Calculated properties

formula	symmetry	system	functional	remark	result
Cu	Fm-3m	Pt solute atom at the (111) surface, stepped (332) slab, no reconstruction, step type: B (close-packed, triangular microfacet), terrace width: 11.7 Å, coverage: 1 Pt per 7.6 Å of step, adatom site: terrace hcp	DFT-PBEsol	-	z − z(unrelaxed terrace) 1.82 angstrom; minimum Pt-Cu distance 2.40 angstrom
Sc-N bond cleavage of Sc(OH)F(H2O)-NHSc(OH)2(H2O) by aqueous H2O2 on a path conserving the O-O bond of H2O2, with Sc(OH)F(H2O)-NHSc(OH)2(H2O) a cluster model of ScN	-	with 3 extra explicit water molecules and 1 M etchant, route where the new group first attaches to the metal	ωB97M-V/C-PCM//B3LYP-D4	this method missed its lab check; includes the metal's uptake of water; the metal may hold too few waters; forms with a further bridge, which can be much lower, were left out	ΔG(separated reactants → reactant complex) at 25 °C -93.2 kJ/mol; first transition-state free energy with respect to infinitely separated reactants (scandium–oxygen bond formation and hydrogen transfer, 25 °C) -63.5 kJ/mol; free energy at 25 °C of the intermediate with the bond unbroken and a new non-aqua ligand on the metal centre, relative to the isolated reactants -115.7 kJ/mol; ΔG(separated reactants → TS2) for Sc–N bond cleavage with transfer of hydrogen at 25 °C -64.8 kJ/mol; product-complex free energy at 25 °C, referenced to the free reactants -173.2 kJ/mol
(0001) surface of AlN with three fluorine atoms for every four outermost aluminum atoms	-	F atom (bonded to 2 Al of the surface) of reacted CF2 (split into C (on Al and N) and 2 × F (on Al)), coverage 1.00 × 10¹⁴ cm⁻²	r2SCAN ΔSCF on r2SCAN+rVV10 geometries	not checked against measurements; the slab has an unscreened polarization field; other products may be lower	F 1s binding energy shift relative to F bonded to C in gas-phase CF2 -1.51 eV; F 1s binding-energy shift excluding final-state relaxation, relative to F bound to C in gaseous CF2 0.69 eV; final-state relaxation contribution to the F 1s chemical shift from fluorine bonded to carbon in the free CF2 molecule -2.20 eV
Al diffusion along the Σ11 [1-10] symmetric tilt boundary with a (113) boundary plane in fcc Ir	-	-	RPBE	the same calculation in r2SCAN missed its lab check	excess energy of Al on a substitutional site over the most favorable Al configuration there 0.00 eV; energy of substitutional Al paired with an Ir-site vacancy, relative to the lowest-energy Al state there 1.26 eV
zinc-blende Ge0.5Si0.5	F-43m	Si-site Mg, ordered configuration, charge state 0, spin S = 2/2, n_def = 1 × 10²⁰ cm⁻³	PBEsol (partly with r2SCAN force constants) + T-matrix and Boltzmann transport	the same calculation in r2SCAN missed its lab check; leaves out scattering by the defect's spin or reorientation; the change in the bonds probably reaches beyond the atoms calculated; rough, as its electronic state depends on the k-points; the real, disordered material conducts heat much less well	200 K lattice thermal conductivity 50.7 W/m-K; 400 K lattice thermal conductivity 30.0 W/m-K; 600 K lattice thermal conductivity 22.4 W/m-K
amorphous oxide of In and Zn in the atomic ratio 2:1	-	In atom (bonded to 5 O at 2.07 to 2.20 Å), undefected host, quenched structure no. 4	LAK on r2SCAN geometries	such values missed their lab check, which had only other elements; a learned potential made the glass	¹¹⁵In C_Q 185 MHz
ordered Ga0.5Al0.5Sb	P-4m2	Al-site Re, ordered alloy, under the most favorable growth conditions for the defect, Δμ_Re = -0.21 eV and Δμ_Al = -0.48 eV relative to the elemental phases	r2SCAN+rVV10 with HSE06 band edges	not checked against measurements	defect formation energy of the +1 charge state for EF at the valence band edge 3.15 eV; defect formation energy of the 0 charge state for EF at the valence band edge 3.36 eV; defect formation energy of the -1 charge state for EF at the valence band edge 4.52 eV; defect formation energy of the -2 charge state for EF at the valence band edge 6.06 eV; defect formation energy at mid-gap 3.36 eV
gaseous SeMe2	-	name: dimethylselenium	binary-encounter-Bethe (BEB) theory on G0W0 levels//ωB97X-D3(BJ)	this method missed its lab check	peak total electron-impact ionisation cross-section 11.2 Å²
RhAl	Pm-3m	Al-site Au	DFT (r2SCAN)	-	Au Bader charge -0.57 e; local magnetic moment on Au 0 μ_B; trace of the relaxation volume tensor 5.9 Å^3; minimum Au-Rh distance 2.68 angstrom; minimum Au-Al distance 2.95 angstrom
monoclinic HfO2	P21/c	Mg on Hf's site next to Nb on Hf's site, charge 0, spin 1/2, about C1 symmetry, nucleus: O with 1 Mg at 2.17 Å and 2 Hf at 2.17 to 2.23 Å, with the most spin	hybrid DFT (HSE06)	this charge is never the stable one	p contribution to the site's PAW-sphere spin magnetisation 0.680 electrons
amorphous In-Zn oxide (In:Zn = 1:5)	-	O atom (bonded to 4 Zn at 1.93 to 2.03 Å), defect-free, quenched sample 6	r2SCAN with semicore states	such values missed their lab check; a learned potential made the glass	nuclear quadrupole coupling constant C_Q of ¹⁷O 3.15 MHz
reaction Cu(hfac)2* → Cu(CF3C(O)CC(CF3)O)(hfac)* + H* on Al/Cu-terminated θ-CuAl2(101)	-	hfac: hexafluoroacetylacetonate	optB88-vdW//rev-vdW-DF2	this method puts whole depositions too far uphill; a bond is so stretched that an adsorbate may be little more than its pieces; the surface itself rearranges	ΔE_rxn (species adsorbed separately) 0.53 eV